DFT results

According to optB88-vdW//rev-vdW-DF2, the reaction SiH2I2* → SiHI2* + H* on Si-terminated tetragonal WSi2(112) precovered with 4.8 CH3 per nm² (1.24 nm² cell) (remark: the same calculation in rev-vdW-DF2 missed its lab check on clean surfaces' barriers; the surface itself rearranges; the layer rearranges into a higher form than its reference, and a lower one may exist; it binds differently on the clean surface) has a TS energy shift, covered minus clean surface, gas-referenced of 1.12 eV.
According to r²SCAN+rVV10, the band of the antisymmetric Si-C stretch of CH3 bonded to Si (mixed with the rock of CH3 bonded to Si; one mode per cell) at the reacting site after the step Si-H* + SiMe3Cl → Si-SiMe3* + HCl on 2×1-reconstructed (100) face of silicon with one hydrogen atom chemisorbed on every dimer atom (1.2 nm² supercell) (remark: the product may have lower forms) has a ν̃_harm of 688 cm^-1 and a ν̃_harm with H replaced by ²H of 542 cm^-1.
According to DFT (PBEsol), Co substituting for Al at the coincidence interface of Al-terminated θ-CuAl2(001) with Ta-terminated WC-type TaN(0001) (one solute atom per 1.08 nm², matched at 3:15 surface cells, rotated by 15°, TaN strained by 0.1% and -3.7%) (remark: not checked against measurements; an idealized interface, with no sites tried inside the TaN; a lower, rearranged form isn't counted) has an energy of the solute at its most stable segregation site minus that on a substitutional site in bulk CuAl2 of -0.92 eV.
According to r²SCAN+rVV10//rev-vdW-DF2, SiH3SiHSiH3 adsorbed on Si-terminated IrSi(011) (axes b < a < c) precovered with 7.6 Si per nm² (1.57 nm² surface supercell) (remark: the same calculation in rev-vdW-DF2 missed its lab check on clean surfaces; an adsorbate has partly split; an adsorbed state may be short-lived) has a ΔΔE_ads vs. clean surface (positive = weaker binding) of 1.32 eV.